{"compound": "SiGe3S4Se4", "space_group": "Imm2", "method": "r2SCAN+D3(BJ)", "atomic volume [A^3/atom]": 25.6}
{"compound": "BiSbF6", "space_group": "Amm2", "method": "MS2", "atomic volume [A^3/atom]": 13.9}
{"compound": "tetragonal HfPbO4", "space_group": "P-42_1m, No. 113", "method": "DFT-r2SCAN", "atomic volume [A^3/atom]": 13.3}
{"compound": "tetragonal TiTaWRu", "space_group": "P4mm, No. 99", "method": "AM05", "atomic volume [A^3/atom]": 15.3}
{"compound": "orthorhombic La2RuPtSi6", "space_group": "Amm2, No. 38", "method": "DFT-PBEsol", "atomic volume [A^3/atom]": 17.8}
{"compound": "orthorhombic V3Mo", "space_group": "Immm, No. 71", "method": "DFT-PBEsol", "atomic volume [A^3/atom]": 13.5}
{"compound": "CsAgHfF6", "space_group": "P312", "method": "HSE12", "atomic volume [A^3/atom]": 22.6}
{"compound": "LiYS2", "space_group": "I41/amd", "method": "mBEEF", "atomic volume [A^3/atom]": 20.6}
{"compound": "cubic TiNH", "space_group": "F-43m, No. 216", "method": "TM", "atomic volume [A^3/atom]": 8.5}
{"compound": "tetragonal Al7NP6", "space_group": "I-4m2, No. 119", "method": "DFT-r2SCAN", "atomic volume [A^3/atom]": 18.7}
{"compound": "Nb6RhAu", "space_group": "Pm-3", "method": "DFT-HSE06", "atomic volume [A^3/atom]": 17.2}
{"compound": "K2CaCdSb2", "space_group": "P-4m2", "system": "+1.2% uniaxial strain along [100]", "method": "DFT-PBEsol", "atomic volume [A^3/atom]": 33.8}